Computed values

Task: estimate the r²SCAN result for Mg<sub>0.6</sub>Sr<sub>0.4</sub>O<sub>0.61</sub>N<sub>0.26</sub>/GaN (remark: a learned potential made the glass).
Answer: insulator density 3.533 g/cc and insulator's high-frequency relative permittivity ε<sub>∞</sub> 4.024

Task: estimate the r²SCAN result for Al<sub>2</sub>Hf<sub>2</sub>O<sub>7</sub>/ML MoS<sub>2</sub> (remark: a learned potential made the glass; this method failed its lab check).
Answer: insulator density 6.537 g/cc and insulator's high-frequency relative permittivity ε<sub>∞</sub> 3.517

Task: estimate the r²SCAN result for amorphous Al0.5Ga0.5O0.91N0.39 on monolayer WS2 (remark: a learned potential made the glass; this method failed its lab check).
Answer: insulator density 3.972 g/cc and insulator's high-frequency relative permittivity ε<sub>∞</sub> 3.515

Task: estimate the r²SCAN result for amorphous Be0.9Ge0.1O1.1 on 4H-SiC (remark: a learned potential made the glass).
Answer: insulator density 2.699 g/cc and insulator's high-frequency relative permittivity ε<sub>∞</sub> 2.650

Q: What does r²SCAN give for amorphous Be0.8Hf0.2O1.2 on GaN (remark: a learned potential made the glass)?
A: The insulator density is 4.647 g/cc and the insulator's high-frequency relative permittivity ε<sub>∞</sub> is 3.065.

Task: estimate the r²SCAN result for amorphous Ga2Ti2O7 on monolayer WS2 (remark: a learned potential made the glass; this method failed its lab check).
Answer: insulator density 3.992 g/cc and insulator's high-frequency relative permittivity ε<sub>∞</sub> 3.950

Task: estimate the r²SCAN result for amorphous GeO2 on InP (remark: a learned potential made the glass; this method failed its lab check).
Answer: insulator density 3.559 g/cc and insulator's high-frequency relative permittivity ε<sub>∞</sub> 2.553

Q: What does r²SCAN give for amorphous Hf2Ta2O9 on GaN (remark: a learned potential made the glass)?
A: The insulator density is 7.559 g/cc and the insulator's high-frequency relative permittivity ε<sub>∞</sub> is 3.904.

Q: What does r²SCAN give for Hf<sub>0.6</sub>Be<sub>0.4</sub>O<sub>1.6</sub>/4H-SiC (remark: a learned potential made the glass)?
A: The insulator density is 7.482 g/cc and the insulator's high-frequency relative permittivity ε<sub>∞</sub> is 3.760.

Task: estimate the r²SCAN result for amorphous Si0.8Ge0.2O2 on 4H-SiC (remark: a learned potential made the glass).
Answer: insulator density 2.526 g/cc and insulator's high-frequency relative permittivity ε<sub>∞</sub> 2.203

Q: What does r²SCAN give for Ta<sub>0.6</sub>Al<sub>0.4</sub>O<sub>1.8</sub>N<sub>0.2</sub>/4H-SiC (remark: a learned potential made the glass)?
A: The insulator density is 5.786 g/cc and the insulator's high-frequency relative permittivity ε<sub>∞</sub> is 3.580.

Q: What does r²SCAN give for Y<sub>0.8</sub>Zr<sub>0.2</sub>O<sub>1.16</sub>N<sub>0.29</sub>/4H-SiC (remark: a learned potential made the glass)?
A: The insulator density is 4.958 g/cc and the insulator's high-frequency relative permittivity ε<sub>∞</sub> is 4.423.

Task: estimate the r²SCAN result for Hf<sub>0.8</sub>Ba<sub>0.2</sub>O<sub>1.8</sub>/InP (remark: a learned potential made the glass; this method failed its lab check).
Answer: insulator density 7.847 g/cc and insulator's high-frequency relative permittivity ε<sub>∞</sub> 3.742

Task: estimate the r²SCAN result for La<sub>0.7</sub>Al<sub>0.3</sub>O<sub>1.5</sub>/SiGe (remark: a learned potential made the glass; this method failed its lab check).
Answer: insulator density 5.406 g/cc and insulator's high-frequency relative permittivity ε<sub>∞</sub> 3.782

Task: estimate the r²SCAN result for amorphous Zr0.6Y0.4O1.8 on monolayer MoS2 (remark: a learned potential made the glass; this method failed its lab check).
Answer: insulator density 5.144 g/cc and insulator's high-frequency relative permittivity ε<sub>∞</sub> 4.191

Task: estimate the r²SCAN result for Hf<sub>0.7</sub>Si<sub>0.3</sub>O<sub>1.71</sub>N<sub>0.19</sub>/4H-SiC (remark: a learned potential made the glass).
Answer: insulator density 6.615 g/cc and insulator's high-frequency relative permittivity ε<sub>∞</sub> 3.489